DFT results

DD-r2SCANH with spin-orbit coupling run on Mg4TaNbN6 in C2 finished: calculated E_gap = 2.1 eV
r2SCAN run on CrSnSbO6 in P42nm finished: density ρ = 6.39 g/cc, signed distance to the hull of all other phases (positive above) = -3 meV/atom, energy of cohesion = 4.86 eV atom⁻¹